Simulation summary

According to HSE06, GeSc2STe3 (space group R3m, #160) (-0.5% biaxial strain in the (0001) plane) has a computed band gap of 0.00 eV.
According to optPBE-vdW, Pb2TiS3Se3 (space group P3m1, #156) has a computed band gap of 0.00 eV.
According to PBEsol, Cs2BrIF2 (space group I4mm, #107) has a computed band gap of 2.08 eV.
According to BLYP, Zn5S3SeTe (space group R3m, #160) (+3% biaxial strain in the (10-10) plane, other dimensions held) has a computed band gap of 0.00 eV.